Calculated properties

formula  system  theory  remark  result
interstitial H near the interface of amorphous Al2O3 on ZnO(11-20)  2.3 Å into the ZnO from interface 1, bonded to 1 O at charge +1, bonded to 2 Zn at charge -1  HSE06  one site in one model  net spin moment (charge state -1) 0.00 μB; length of the H atom's shortest bond, to Zn (charge state -1) 1.608 Å; intrinsic atomic orbital (IAO) charge of the H atom (charge state -1) -0.59 e
thermal MoF5–Si3H8 ALD cycle for MoSi2 on the Mo/Si-terminated (110) face of tetragonal MoSi2  doses: 10 Pa for 2 s then 100 Pa for 10 s, with 5 s purges  a mean-field microkinetic model on RPBE//rev-vdW-DF2 (worse than guessing on published processes)  this model missed its lab check; growth from the precursor alone may be false; some by-products' volatility is assumed; self-limited growth; the amount may depend on the film's assumed reach  net Mo growth per cycle (300 °C) 0.40 atoms/nm²; net Si growth per cycle (300 °C) 0.80 atoms/nm²; net Mo growth per cycle (400 °C) 2.9 atoms/nm²; net Si growth per cycle (400 °C) 5.8 atoms/nm²
alpha-Al2O3  La_Al–C_O center, charge +1, spin 1/2, about C1 symmetry, nucleus: Al with 4 O at 1.75 to 2.14 Å and 1 C at 1.94 Å, 1.94 Å from the atom with the most spin  r2SCAN on HSE06 geometries  this charge is never the stable one; the isotropic part lacks core polarization  isotropic ²⁷Al hyperfine coupling a 80.9 MHz; axial ²⁷Al hyperfine coupling b (A∥ = a + 2b) 7.86 MHz
a-GaZnO (Ga:Zn = 1:2)  O atom (bonded to 2 Ga and 2 Zn; 3.69 Å from the defect) at interstitial H (charge +1; as a hydroxyl; nearest metals Zn at 2.3 Å, Zn at 2.5 Å, Ga at 2.6 Å, Zn at 2.8 Å and Zn at 2.9 Å)  LAK on r2SCAN geometries  such values missed their lab check; a learned potential made the glass  quadrupole coupling C_Q of ¹⁷O 1.41 MHz
WSe2 monolayer on a polar CuBiP2Se6 monolayer  2×2 on 1×1 cells, the polar layer strained to fit, the polar layer's dipole towards WSe2, which lies on its side with the Cu  r2SCAN+rVV10  not checked against measurements  interlayer binding energy 17.19 meV/Å²; interlayer spacing between the facing atomic planes 3.400 Å; electrostatic potential step (vacuum above minus below) 0.301 V; electron transfer from the polar layer to WSe2 -0.36 ×10¹² cm⁻²
SiH3SiHSiH3 adsorbate on the Co/Si-terminated CoSi(100) surface carrying 1.9 C2H5C5H4 per nm²  1.56 nm² cell  optB88-vdW//rev-vdW-DF2  the same calculation in rev-vdW-DF2 missed its lab check on clean surfaces; the clean surface's cell may differ in width  change in adsorption energy from the clean surface (positive if weaker) 0.52 eV
bare β-Si3N4(10-10)  C atom (bonded to 3 H and C) of intact adsorbed EtSH, coverage 0.76 per nm²  r2SCAN ΔSCF on r2SCAN+rVV10 geometries  its lab check passed, but had no case like this  core-level C 1s binding energy (from the vacuum level of the adsorbate-free surface, calibrated to one measured line) 291.13 eV
GaN(10-10)-supported Bi_3 cluster (bare support)  lowest heaped or upright form  r2SCAN+rVV10  -  shortest Bi-Bi distance within the cluster 2.87 Å; shortest distance to a surface N atom 2.23 Å; net Bader charge on the cluster 0.42 e; net Hirshfeld spin moment on the cluster 0.8 μB; adhesion energy against the free cluster frozen in this shape (positive if bound) 3.38 eV
Si(111), with one H on each top Si atom, then modified (added HF: 5.2 per nm²)  recoil ejection of SiF3 from the surface, kick along the outward normal to the group SiF3 as a whole, which has 1 Si-Si bond to the surface and whose Si lies 1.13 Å below the highest atom, 1.15 nm² cell at 0 K, one trajectory after a recoil of 6.271 eV, the departing fragment being the kicked atoms with any ligands that hung on them, less any that have broken away  r2SCAN molecular dynamics  -  rise of the departing fragment (at 14.8 fs) 0.55 Å; rise of the departing fragment (at 28.3 fs) 1.03 Å; rise of the departing fragment (at 43.3 fs) 1.51 Å; rise of the departing fragment (at 61.3 fs) 2.02 Å; rise of the departing fragment (at 82.3 fs) 2.52 Å; rise of the departing fragment (at 109.3 fs) 3.01 Å
W(100) with subsurface interstitial O  1.2 O atoms/nm², most stable site up to 2.15 Å deep  BEEF-vdW on rescaled rev-vdW-DF2 geometries  the same calculation in rev-vdW-DF2 missed its lab check on pure metals  absorption energy (O taken from gaseous H2O minus H2, negative if exothermic) 2.64 eV; energy relative to O on the surface 4.38 eV
Cl adsorbed at the Ni termination of δ-Ni2Si(100) (b < a < c axis convention) in the presence of 3.8 pre-adsorbed N(CH3)2 per nm²  1.05 nm² cell  rev-vdW-DF2  the layer rearranges into a higher form than its reference, and a lower one may exist  shortest bond from adsorbate Cl to surface Ni 2.32 Å
fluorinated monoclinic HfO2(-111) surface (18.3 F/nm²)  C atom (bonded to 3 H, and to Hf of the surface) of intact adsorbed InMe3, coverage 0.76 per nm²  PBEsol ΔSCF on r2SCAN+rVV10 geometries  not checked against measurements; the surface is metastable, as it has a lower form; partly dissociated, with a bond stretched by over 18%; at best metastable, as a reacted form is lower; a bond of the surface opens  core-level C 1s binding-energy shift (relative to C bonded to 3 H and In in gaseous InMe3) 0.48 eV